Relaxed structures from a DFT study of C on O's site next to Y on Hf's site in HfO2 (Pca21)

They can include metastable forms and reference structures, such as a clean host or a free molecule. Learned potentials proposed many of the starting structures, and made any amorphous part.

A periodic cell (CHf47O95Y, charge +1), relaxed in HSE06:
144
Lattice="-5.245 -10.0681 5.0615 -5.245 5.0341 -10.1229 5.245 -5.0341 -10.1229" pbc="T T T"
Y -0.103 -1.16 -17.73
O -1.357 -4.885 -16.476
O -1.374 0.298 -16.459
O -2.835 -2.815 -15.758
Hf -2.418 -6.227 -15.175
Hf -2.549 -0.774 -15.209
Hf 0.223 -4.004 -15.126
C -1.499 -2.589 -15.127
O -3.825 -5.24 -13.907
O -1.197 -4.941 -13.864
O -1.227 0.235 -13.902
O -3.895 -0.12 -13.846
O -1.864 -2.293 -13.702
O -4.553 -7.901 -13.351
O -1.909 -7.243 -13.374
O -4.495 -2.855 -13.374
O 0.714 -2.857 -13.386
Hf -0.126 -1.144 -12.668
Hf -2.777 -8.898 -12.63
Hf -0.159 -6.264 -12.602
Hf -5.414 -6.225 -12.626
Hf -2.798 -3.926 -12.636
Hf 2.457 -3.851 -12.634
Hf -2.808 1.243 -12.593
O -1.384 -9.871 -11.371
O -4.027 -5.21 -11.39
O 1.207 -5.207 -11.38
O -1.418 -4.87 -11.366
O 3.837 -4.842 -11.406
O -4.03 -0.184 -11.373
O -1.41 0.169 -11.406
O -3.965 -10.195 -11.31
O -0.752 -2.217 -10.973
O -3.334 -2.85 -10.897
O -3.327 -7.849 -10.84
O -5.937 -7.162 -10.806
O -0.701 -7.213 -10.794
O 1.911 -2.852 -10.837
O -5.956 -2.178 -10.839
O -3.33 2.188 -10.827
Hf -2.461 -11.236 -10.118
Hf 0.182 -8.907 -10.096
Hf -5.039 -8.846 -10.108
Hf -2.451 -6.201 -10.09
Hf 2.793 -6.204 -10.104
Hf -5.084 -3.862 -10.119
Hf 0.151 -3.858 -10.134
Hf -2.46 -1.18 -10.133
Hf -5.084 1.17 -10.12
O -3.841 -5.225 -8.858
O 1.371 -5.231 -8.859
O -6.467 -4.835 -8.861
O 3.948 -4.758 -8.915
O -3.841 -0.258 -8.865
O -6.477 0.166 -8.874
O -1.222 0.19 -8.88
O -3.843 -10.251 -8.827
O -1.221 -9.879 -8.842
O -1.221 -4.831 -8.85
O 0.712 -2.827 -8.354
O -4.533 2.041 -8.353
O -1.918 -12.232 -8.3
O -4.525 -7.885 -8.291
O -7.168 -7.176 -8.294
O -1.909 -7.198 -8.28
O 3.291 -7.236 -8.331
O -4.529 -2.89 -8.314
O -7.154 -2.181 -8.321
O -1.896 -2.188 -8.347
O 0.725 -7.923 -8.238
Hf -0.164 -11.231 -7.568
Hf -2.781 -8.889 -7.572
Hf 2.513 -8.935 -7.638
Hf -5.416 -6.19 -7.593
Hf -0.169 -6.209 -7.606
Hf -8.047 -3.853 -7.592
Hf -2.786 -3.864 -7.586
Hf 2.441 -3.823 -7.649
Hf -5.4 -1.199 -7.606
Hf -0.176 -1.149 -7.61
Hf -2.82 1.159 -7.615
O 1.168 -5.152 -6.357
O -4.04 -10.259 -6.323
O 1.229 -10.141 -6.306
O -1.414 -9.876 -6.307
O -9.274 -5.209 -6.329
O -4.023 -5.239 -6.325
O -1.411 -4.864 -6.319
O -6.647 -4.831 -6.325
O -3.977 -0.255 -6.336
O -1.409 0.204 -6.331
O -0.701 -12.216 -5.763
O -3.291 -7.909 -5.758
O -5.947 -7.207 -5.791
O -0.578 -7.202 -5.752
O -3.307 -2.888 -5.773
O -8.59 -2.817 -5.809
O -5.932 -2.186 -5.777
O -0.711 -2.157 -5.816
O -3.516 2.249 -5.846
O 1.925 -2.884 -5.745
Hf 0.167 -13.917 -5.052
Hf -2.459 -11.241 -5.054
Hf -5.074 -8.877 -5.057
Hf -7.681 -6.186 -5.055
Hf -5.059 -3.876 -5.057
Hf -2.44 -1.187 -5.067
Hf 0.143 -8.919 -4.988
Hf -2.435 -6.208 -5.047
Hf 0.116 -3.804 -5.035
O -3.836 -10.241 -3.801
O -1.198 -9.875 -3.792
O -9.028 -5.155 -3.831
O -3.816 -5.242 -3.793
O -6.429 -4.866 -3.789
O -1.22 -4.851 -3.788
O -3.825 -0.222 -3.769
O -1.229 0.192 -3.805
O -4.547 -7.898 -3.251
O -1.892 -7.227 -3.257
O -1.903 -2.191 -3.269
O -1.933 -12.186 -3.221
O -7.178 -7.204 -3.247
O -4.535 -2.887 -3.245
O 0.699 -2.819 -3.244
Hf -2.803 -8.892 -2.52
Hf -5.42 -6.216 -2.516
Hf -0.174 -6.211 -2.51
Hf -2.793 -3.864 -2.522
Hf -0.182 -1.147 -2.518
O -4.035 -10.266 -1.269
O -1.415 -9.867 -1.266
O -4.034 -5.233 -1.254
O -1.419 -4.864 -1.27
O -3.354 -7.896 -0.735
O -6.009 -7.226 -0.722
O -3.344 -2.86 -0.721
O -0.71 -2.164 -0.715
Hf -2.463 -11.234 0.007
Hf -5.088 -8.897 0.002
Hf -2.461 -6.225 -0.005
O -3.848 -10.239 1.26
O -3.839 -5.245 1.271
O -4.55 -7.883 1.807

A periodic cell (CHf47O95Y, net moment 1 μB), relaxed in HSE06:
144
Lattice="-5.245 -10.0681 5.0615 -5.245 5.0341 -10.1229 5.245 -5.0341 -10.1229" pbc="T T T"
Y -0.123 -1.224 -17.571
O -1.405 -4.857 -16.464
C -1.415 0.304 -15.916
O -0.827 -2.232 -15.681
Hf -2.455 -6.21 -15.189
Hf 0.169 -3.884 -15.174
Hf -2.655 -1.358 -15.087
O -1.364 0.33 -14.479
O -3.848 -5.211 -13.922
O -1.238 -4.811 -13.908
O -3.89 -0.15 -13.883
O -4.466 -2.79 -13.473
O -1.885 -7.179 -13.391
O -4.527 -7.886 -13.326
O 0.709 -2.923 -13.325
O -1.927 -2.064 -13.226
Hf -2.729 -8.888 -12.682
Hf -2.87 1.249 -12.652
Hf -5.405 -6.197 -12.629
Hf -0.153 -6.196 -12.647
Hf -2.794 -3.852 -12.64
Hf 2.472 -3.889 -12.626
Hf -0.091 -1.246 -12.612
O -1.365 0.208 -11.599
O -1.336 -9.849 -11.393
O -4.005 -5.162 -11.403
O 1.237 -5.22 -11.374
O -1.37 -4.79 -11.383
O -4.023 -0.178 -11.387
O -3.855 -10.156 -11.33
O 3.849 -4.85 -11.343
O -3.223 -7.772 -10.907
O -3.327 2.178 -10.864
O -0.663 -7.156 -10.826
O -5.869 -7.075 -10.762
O -3.321 -2.851 -10.828
O 1.931 -2.868 -10.823
O -5.939 -2.171 -10.848
O -0.642 -2.134 -10.799
Hf -2.441 -1.153 -10.184
Hf -2.432 -11.227 -10.129
Hf 0.175 -8.887 -10.133
Hf -4.844 -8.734 -10.141
Hf 2.805 -6.229 -10.061
Hf -2.4 -6.128 -10.11
Hf -5.081 -3.854 -10.104
Hf 0.207 -3.867 -10.094
Hf -5.083 1.165 -10.11
O -1.236 -9.882 -8.853
O -3.833 -5.217 -8.859
O -3.826 -0.261 -8.878
O -6.464 0.148 -8.878
O -1.229 0.204 -8.939
O -3.877 -10.259 -8.823
O 1.384 -5.243 -8.828
O -6.469 -4.828 -8.845
O -1.205 -4.825 -8.839
O 3.966 -4.787 -8.755
O -4.503 2.065 -8.366
O -1.944 -12.247 -8.299
O 0.672 -7.929 -8.313
O 3.284 -7.284 -8.35
O -7.166 -7.184 -8.291
O -1.931 -7.2 -8.316
O -4.551 -2.886 -8.286
O 0.736 -2.869 -8.278
O -7.172 -2.179 -8.311
O -1.908 -2.164 -8.34
O -4.531 -7.9 -8.239
Hf -0.188 -11.271 -7.588
Hf -2.772 -8.899 -7.558
Hf 2.438 -8.944 -7.633
Hf -5.42 -6.186 -7.579
Hf -0.181 -6.233 -7.587
Hf -8.052 -3.855 -7.572
Hf -2.788 -3.84 -7.587
Hf -5.411 -1.182 -7.596
Hf -0.178 -1.165 -7.619
Hf -2.807 1.163 -7.623
Hf 2.442 -3.877 -7.521
O -3.999 -10.273 -6.302
O 1.203 -10.32 -6.338
O -1.406 -9.904 -6.31
O -9.281 -5.224 -6.318
O -4.031 -5.22 -6.323
O 1.149 -5.239 -6.3
O -1.428 -4.85 -6.322
O -6.652 -4.838 -6.319
O -4.012 -0.194 -6.337
O -1.394 0.198 -6.349
O 1.853 -7.994 -5.856
O -3.308 -7.908 -5.76
O -5.942 -7.194 -5.77
O -0.72 -7.229 -5.784
O -8.578 -2.872 -5.757
O -3.323 -2.858 -5.778
O -5.947 -2.167 -5.78
O -0.716 -2.167 -5.813
O -3.396 2.226 -5.829
O -0.706 -12.253 -5.746
O 1.913 -2.851 -5.735
Hf -5.057 -8.878 -5.085
Hf 0.144 -8.946 -5.083
Hf -7.696 -6.197 -5.051
Hf -2.451 -6.203 -5.054
Hf -5.066 -3.851 -5.059
Hf 0.141 -3.848 -5.063
Hf -2.446 -1.169 -5.071
Hf 0.165 -13.946 -4.992
Hf -2.442 -11.268 -5.014
O -3.849 -10.26 -3.791
O -1.218 -9.875 -3.779
O -9.017 -5.161 -3.819
O -3.83 -5.219 -3.796
O -6.429 -4.847 -3.797
O -1.228 -4.84 -3.799
O -3.837 -0.204 -3.795
O -1.225 0.199 -3.792
O -4.537 -7.9 -3.265
O 0.666 -2.83 -3.254
O -1.922 -2.161 -3.262
O -1.922 -12.219 -3.17
O -7.161 -7.195 -3.242
O -1.903 -7.209 -3.242
O -4.54 -2.86 -3.243
Hf -2.798 -8.897 -2.529
Hf -5.398 -6.209 -2.53
Hf -0.181 -6.195 -2.529
Hf -2.792 -3.848 -2.525
Hf -0.186 -1.151 -2.507
O -4.029 -10.262 -1.27
O -1.406 -9.838 -1.259
O -4.007 -5.232 -1.273
O -1.408 -4.852 -1.278
O -3.341 -7.9 -0.726
O -5.961 -7.205 -0.714
O -3.327 -2.865 -0.721
O -0.706 -2.179 -0.722
Hf -2.442 -11.22 0.008
Hf -5.072 -8.901 -0.004
Hf -2.452 -6.217 -0.011
O -3.862 -5.252 1.241
O -3.842 -10.25 1.266
O -4.554 -7.909 1.815

A periodic cell (CHf47O95Y, charge -1), relaxed in HSE06:
144
Lattice="-5.245 -10.0681 5.0615 -5.245 5.0341 -10.1229 5.245 -5.0341 -10.1229" pbc="T T T"
Y -0.051 -1.088 -17.563
O -1.401 -4.827 -16.451
O -1.527 0.217 -16.328
O -0.75 -2.159 -15.693
Hf -2.454 -6.186 -15.188
Hf 0.178 -3.833 -15.151
Hf -2.496 -1.206 -15.126
O -3.836 -5.187 -13.931
O -1.208 -4.807 -13.915
O -3.877 -0.187 -13.896
O -1.288 0.136 -13.811
O -4.48 -7.818 -13.462
O -1.901 -7.107 -13.363
O -4.547 -2.866 -13.362
O 0.699 -2.904 -13.311
O -1.96 -2.172 -13.266
Hf -2.698 -8.906 -12.807
Hf -5.412 -6.217 -12.684
Hf -0.153 -6.183 -12.651
Hf -2.789 -3.882 -12.629
Hf 2.469 -3.852 -12.622
Hf -0.166 -1.207 -12.604
Hf -2.811 1.158 -12.628
O -1.262 -9.839 -11.445
O -3.998 -5.317 -11.379
O 1.223 -5.226 -11.368
O -1.403 -4.867 -11.372
O 3.852 -4.857 -11.385
O -4.02 -0.205 -11.37
O -1.408 0.188 -11.338
C -3.847 -9.684 -11.217
O -5.944 -7.158 -10.867
O -3.321 2.176 -10.865
O -3.324 -8.256 -10.774
O -0.731 -7.218 -10.839
O -3.329 -2.91 -10.807
O 1.92 -2.873 -10.808
O -5.936 -2.179 -10.828
O -0.698 -2.188 -10.791
Hf -2.434 -11.136 -10.125
Hf 0.205 -8.909 -10.14
Hf -2.433 -6.271 -10.104
Hf 2.829 -6.211 -10.072
Hf -5.071 -3.886 -10.123
Hf 0.176 -3.883 -10.104
Hf -2.451 -1.194 -10.108
Hf -5.063 1.185 -10.097
Hf -5.307 -8.831 -9.964
O -1.217 -9.865 -8.864
O -3.847 -5.249 -8.862
O -6.474 -4.85 -8.866
O -1.251 -4.9 -8.883
O 3.983 -4.751 -8.857
O -6.451 0.172 -8.86
O 1.383 -5.245 -8.837
O -3.828 -0.245 -8.842
O -1.221 0.178 -8.832
O -3.873 -10.31 -8.724
O -7.127 -7.257 -8.371
O -4.488 2.111 -8.369
O -1.922 -12.237 -8.284
O 0.686 -7.908 -8.306
O -1.935 -7.226 -8.305
O 3.318 -7.228 -8.331
O -4.559 -2.893 -8.293
O 0.689 -2.884 -8.293
O -7.153 -2.165 -8.298
O -1.914 -2.193 -8.299
O -4.533 -7.874 -8.243
Hf -0.183 -11.243 -7.587
Hf -2.821 -8.919 -7.564
Hf 2.459 -8.878 -7.602
Hf -5.423 -6.186 -7.582
Hf -0.174 -6.225 -7.58
Hf -2.802 -3.872 -7.601
Hf 2.451 -3.878 -7.577
Hf -8.045 -3.849 -7.597
Hf -5.402 -1.168 -7.582
Hf -0.17 -1.181 -7.578
Hf -2.807 1.2 -7.6
O -9.271 -5.218 -6.351
O -4.043 -10.265 -6.256
O 1.207 -10.261 -6.329
O -1.413 -9.884 -6.324
O -4.026 -5.222 -6.326
O 1.173 -5.22 -6.311
O -6.648 -4.838 -6.346
O -1.422 -4.843 -6.335
O -4.016 -0.146 -6.313
O -1.41 0.21 -6.309
O -3.399 2.331 -5.858
O -0.711 -12.237 -5.778
O 1.895 -7.9 -5.792
O -5.942 -7.207 -5.795
O -0.713 -7.205 -5.77
O -8.55 -2.851 -5.799
O -3.32 -2.846 -5.797
O 1.896 -2.836 -5.775
O -0.708 -2.157 -5.773
O -5.936 -2.149 -5.765
O -3.324 -7.908 -5.746
Hf 0.171 -13.926 -5.055
Hf 0.168 -8.898 -5.061
Hf -7.683 -6.217 -5.086
Hf -2.45 -6.211 -5.054
Hf 0.163 -3.85 -5.056
Hf -5.046 -3.837 -5.072
Hf -2.446 -1.157 -5.058
Hf -2.459 -11.245 -5.04
Hf -5.086 -8.896 -5.033
O -9.009 -5.175 -3.874
O -3.842 -10.267 -3.766
O -1.221 -9.875 -3.804
O -3.821 -5.208 -3.799
O -6.41 -4.859 -3.848
O -1.219 -4.843 -3.798
O -3.821 -0.182 -3.786
O -1.211 0.197 -3.791
O -7.134 -7.192 -3.272
O -4.537 -2.856 -3.25
O -1.911 -2.171 -3.264
O -1.933 -12.218 -3.216
O -4.53 -7.905 -3.236
O -1.919 -7.197 -3.237
O 0.711 -2.859 -3.246
Hf -2.791 -8.891 -2.523
Hf -5.387 -6.199 -2.529
Hf -0.173 -6.207 -2.518
Hf -2.774 -3.855 -2.524
Hf -0.17 -1.17 -2.53
O -4.033 -10.245 -1.262
O -1.391 -9.855 -1.273
O -3.966 -5.246 -1.269
O -1.393 -4.848 -1.267
O -3.319 -7.904 -0.704
O -5.954 -7.192 -0.727
O -3.332 -2.852 -0.726
O -0.703 -2.181 -0.735
Hf -2.466 -11.219 -0.016
Hf -5.085 -8.875 0
Hf -2.432 -6.21 0.005
O -3.838 -10.256 1.258
O -3.835 -5.222 1.257
O -4.542 -7.89 1.81

A periodic cell (CHf47O95Y, charge +1), relaxed in DD-r2SCAN (21.2% exact exchange):
144
Lattice="-5.2256 -10.0338 5.043 -5.2256 5.0169 -10.086 5.2256 -5.0169 -10.086" pbc="T T T"
Y -0.101 -1.164 -17.661
O -1.346 -4.865 -16.415
O -1.364 0.299 -16.397
O -2.84 -2.816 -15.689
Hf -2.543 -0.772 -15.155
Hf -2.41 -6.207 -15.12
Hf 0.221 -3.997 -15.072
C -1.494 -2.578 -15.07
O -3.814 -5.227 -13.856
O -1.229 0.238 -13.852
O -1.197 -4.923 -13.814
O -3.888 -0.127 -13.799
O -1.856 -2.279 -13.641
O -4.54 -7.881 -13.291
O -1.906 -7.213 -13.313
O -4.479 -2.852 -13.313
O 0.708 -2.856 -13.328
Hf -2.765 -8.871 -12.585
Hf -5.39 -6.201 -12.582
Hf -0.156 -6.243 -12.556
Hf -2.782 -3.915 -12.59
Hf 2.45 -3.842 -12.587
Hf -0.125 -1.142 -12.622
Hf -2.795 1.234 -12.548
O 3.833 -4.821 -11.363
O -1.395 0.172 -11.364
O -3.943 -10.163 -11.269
O -1.371 -9.834 -11.33
O -4.002 -5.2 -11.349
O 1.213 -5.196 -11.339
O -1.403 -4.85 -11.326
O -4.005 -0.192 -11.334
O -0.742 -2.205 -10.921
O -3.306 -7.831 -10.788
O -5.908 -7.131 -10.756
O -3.313 -2.85 -10.845
O 1.911 -2.85 -10.785
O -5.925 -2.165 -10.787
O -3.308 2.169 -10.776
O -0.69 -7.182 -10.741
Hf -2.451 -11.197 -10.08
Hf 0.181 -8.88 -10.059
Hf -5.021 -8.817 -10.07
Hf -2.441 -6.179 -10.054
Hf 2.784 -6.182 -10.067
Hf -5.063 -3.853 -10.083
Hf 0.153 -3.849 -10.096
Hf -2.449 -1.176 -10.096
Hf -5.064 1.16 -10.085
O 3.928 -4.738 -8.881
O -3.835 -10.223 -8.796
O -1.223 -9.842 -8.811
O -3.833 -5.214 -8.826
O 1.361 -5.219 -8.829
O -6.45 -4.815 -8.83
O -1.222 -4.81 -8.818
O -3.832 -0.266 -8.835
O -6.458 0.168 -8.843
O -1.223 0.193 -8.848
O -1.915 -12.185 -8.259
O 3.268 -7.205 -8.286
O -7.146 -7.146 -8.252
O -4.518 -2.889 -8.271
O 0.705 -2.825 -8.312
O -7.133 -2.169 -8.278
O -1.894 -2.175 -8.304
O -4.523 2.019 -8.313
O -4.514 -7.867 -8.247
O 0.714 -7.906 -8.194
O -1.91 -7.167 -8.237
Hf 2.503 -8.908 -7.609
Hf -5.394 -6.168 -7.565
Hf -0.168 -6.188 -7.578
Hf -2.774 -3.854 -7.558
Hf -8.015 -3.845 -7.565
Hf 2.435 -3.812 -7.62
Hf -5.379 -1.195 -7.579
Hf -0.173 -1.144 -7.582
Hf -2.807 1.151 -7.588
Hf -0.162 -11.193 -7.54
Hf -2.768 -8.862 -7.544
O -4.015 -10.232 -6.301
O 1.235 -10.119 -6.282
O -1.397 -9.836 -6.285
O -9.23 -5.2 -6.306
O -4 -5.228 -6.302
O 1.168 -5.137 -6.338
O -6.614 -4.811 -6.303
O -1.399 -4.842 -6.296
O -3.954 -0.26 -6.314
O -1.397 0.208 -6.307
O -5.917 -7.177 -5.758
O -8.55 -2.819 -5.777
O -0.7 -2.143 -5.782
O -3.501 2.237 -5.818
O -0.69 -12.169 -5.73
O -3.272 -7.891 -5.725
O -0.571 -7.169 -5.718
O -3.288 -2.887 -5.739
O 1.925 -2.883 -5.71
O -5.902 -2.173 -5.744
Hf 0.168 -13.875 -5.033
Hf -2.447 -11.2 -5.036
Hf -5.054 -8.851 -5.04
Hf 0.152 -8.888 -4.974
Hf -7.653 -6.165 -5.038
Hf -2.426 -6.187 -5.03
Hf -5.04 -3.867 -5.038
Hf 0.114 -3.795 -5.017
Hf -2.43 -1.184 -5.047
O -3.827 -10.212 -3.789
O -1.195 -9.835 -3.782
O -3.809 -5.232 -3.779
O -8.998 -5.143 -3.819
O -6.411 -4.845 -3.775
O -1.223 -4.83 -3.775
O -3.816 -0.23 -3.756
O -1.231 0.195 -3.791
O -1.931 -12.137 -3.197
O -4.535 -7.88 -3.227
O -7.158 -7.174 -3.223
O -1.89 -7.197 -3.233
O -4.523 -2.886 -3.221
O 0.69 -2.82 -3.218
O -1.901 -2.178 -3.244
Hf -2.789 -8.865 -2.513
Hf -5.398 -6.195 -2.508
Hf -0.172 -6.19 -2.502
Hf -2.781 -3.856 -2.512
Hf -0.179 -1.144 -2.508
O -4.011 -10.238 -1.265
O -1.399 -9.829 -1.263
O -4.011 -5.223 -1.25
O -1.405 -4.843 -1.266
O -3.333 -7.878 -0.72
O -5.98 -7.197 -0.708
O -3.324 -2.859 -0.706
O -0.699 -2.152 -0.698
Hf -2.453 -11.196 0.006
Hf -5.068 -8.87 0.002
Hf -2.451 -6.204 -0.005
O -3.84 -10.213 1.255
O -3.831 -5.234 1.267
O -4.538 -7.866 1.812

A periodic cell (CHf47O95Y, net moment 1 μB), relaxed in DD-r2SCAN (21.2% exact exchange):
144
Lattice="-5.2256 -10.0338 5.043 -5.2256 5.0169 -10.086 5.2256 -5.0169 -10.086" pbc="T T T"
Y -0.122 -1.225 -17.505
O -1.394 -4.835 -16.404
C -1.413 0.303 -15.842
O -0.82 -2.217 -15.6
Hf -2.449 -6.189 -15.132
Hf 0.165 -3.876 -15.117
Hf -2.652 -1.356 -15.027
O -1.363 0.327 -14.395
O -3.845 -5.202 -13.871
O -1.244 -4.792 -13.857
O -3.888 -0.156 -13.836
O -4.46 -2.791 -13.413
O -4.52 -7.868 -13.264
O -1.889 -7.149 -13.329
O 0.696 -2.921 -13.261
O -1.937 -2.053 -13.161
Hf -2.724 -8.861 -12.633
Hf -5.389 -6.176 -12.581
Hf -0.156 -6.176 -12.598
Hf 2.46 -3.879 -12.577
Hf -2.788 -3.845 -12.592
Hf -0.099 -1.233 -12.582
Hf -2.856 1.236 -12.614
O -1.354 0.215 -11.551
O -1.33 -9.814 -11.353
O -3.988 -5.154 -11.36
O -4.001 -0.188 -11.351
O -3.842 -10.123 -11.285
O 1.235 -5.211 -11.332
O -1.362 -4.772 -11.342
O 3.839 -4.831 -11.3
O -3.209 -7.754 -10.853
O -0.658 -7.128 -10.774
O -3.308 -2.854 -10.774
O 1.929 -2.871 -10.767
O -5.914 -2.159 -10.796
O -0.638 -2.12 -10.753
O -3.31 2.158 -10.817
O -5.846 -7.046 -10.708
Hf -2.426 -11.19 -10.092
Hf 0.17 -8.861 -10.094
Hf -4.83 -8.704 -10.094
Hf -2.397 -6.106 -10.073
Hf 0.2 -3.854 -10.059
Hf -5.068 -3.845 -10.066
Hf -2.434 -1.152 -10.15
Hf -5.065 1.154 -10.078
Hf 2.79 -6.208 -10.021
O -1.236 0.206 -8.906
O -3.868 -10.229 -8.793
O -1.241 -9.845 -8.821
O -3.831 -5.209 -8.826
O 1.368 -5.231 -8.796
O -6.458 -4.807 -8.813
O -1.211 -4.804 -8.807
O -3.823 -0.272 -8.849
O -6.451 0.151 -8.847
O 3.941 -4.767 -8.72
O -1.945 -12.202 -8.258
O 0.659 -7.912 -8.269
O 3.259 -7.253 -8.303
O -7.148 -7.153 -8.251
O -1.934 -7.171 -8.274
O -7.155 -2.166 -8.267
O -1.91 -2.153 -8.299
O -4.496 2.044 -8.329
O -4.523 -7.883 -8.191
O -4.545 -2.887 -8.241
O 0.723 -2.868 -8.236
Hf -0.189 -11.234 -7.56
Hf 2.426 -8.919 -7.605
Hf -5.404 -6.164 -7.551
Hf -0.184 -6.212 -7.56
Hf -2.781 -3.831 -7.558
Hf -5.394 -1.178 -7.569
Hf -0.181 -1.161 -7.59
Hf -2.799 1.152 -7.598
Hf -2.761 -8.873 -7.528
Hf 2.424 -3.866 -7.492
Hf -8.025 -3.846 -7.543
O 1.203 -10.293 -6.315
O -3.982 -10.249 -6.285
O -1.397 -9.87 -6.288
O -9.243 -5.215 -6.295
O -4.012 -5.211 -6.3
O 1.146 -5.228 -6.277
O -6.624 -4.819 -6.296
O -1.42 -4.832 -6.299
O -3.992 -0.201 -6.315
O -1.387 0.201 -6.325
O 1.85 -7.978 -5.822
O -0.714 -7.201 -5.751
O -0.712 -2.154 -5.78
O -3.384 2.212 -5.801
O -0.701 -12.207 -5.712
O -3.293 -7.894 -5.725
O -5.916 -7.163 -5.737
O -8.544 -2.872 -5.722
O -3.308 -2.858 -5.744
O 1.905 -2.849 -5.702
O -5.922 -2.154 -5.746
Hf -5.045 -8.856 -5.07
Hf 0.139 -8.921 -5.064
Hf -2.441 -1.166 -5.051
Hf 0.16 -13.903 -4.972
Hf -2.439 -11.231 -4.997
Hf -7.672 -6.179 -5.033
Hf -2.448 -6.184 -5.035
Hf -5.053 -3.842 -5.04
Hf 0.134 -3.839 -5.044
O -3.847 -10.233 -3.78
O -1.225 -9.84 -3.766
O -8.993 -5.152 -3.803
O -3.827 -5.209 -3.782
O -6.415 -4.829 -3.784
O -1.235 -4.822 -3.785
O -3.833 -0.209 -3.781
O -1.231 0.2 -3.778
O -4.532 -7.884 -3.241
O -7.145 -7.167 -3.219
O -1.907 -7.181 -3.218
O -4.533 -2.859 -3.219
O 0.654 -2.832 -3.229
O -1.924 -2.15 -3.237
O -1.926 -12.172 -3.143
Hf -2.793 -8.872 -2.521
Hf -5.381 -6.19 -2.522
Hf -0.185 -6.176 -2.519
Hf -2.785 -3.84 -2.515
Hf -0.187 -1.149 -2.497
O -4.011 -10.235 -1.266
O -1.398 -9.802 -1.255
O -3.989 -5.222 -1.268
O -1.399 -4.833 -1.273
O -3.326 -7.883 -0.711
O -5.937 -7.177 -0.699
O -3.312 -2.865 -0.705
O -0.701 -2.167 -0.705
Hf -2.438 -11.181 0.008
Hf -5.058 -8.875 -0.003
Hf -2.448 -6.197 -0.01
O -3.859 -5.243 1.237
O -3.839 -10.224 1.262
O -4.547 -7.892 1.82
